Calculated properties

compound; symmetry; case; theory; remark; result
ordered In0.5Al1.5NP; P3m1; -; DFT-PBEsol; -; "density of states within about 0.2 eV of the Fermi level 0.100 states/eV per atom; shear modulus (Hill average) 45.99 GPa; Young's modulus (Hill average) 120.6 GPa; elastic constant C11 157.8 GPa; elastic constant C12 70.21 GPa; elastic constant C13 69.71 GPa"
ordered Mg0.25Hg0.25Zn0.5S; R3m; ε_biax = +2.4% in the (0001) plane; DFT-PBEsol; -; calculated smallest direct gap 0.870 eV
CuC2N3; Cmcm; -; DFT (LDA); doubtful: it includes the strain energy of another functional's geometry; formation energy 0.23 eV/atom
PtCu2Al; P4/mmm; -; BEEF-vdW; -; calculated band gap 0.00 eV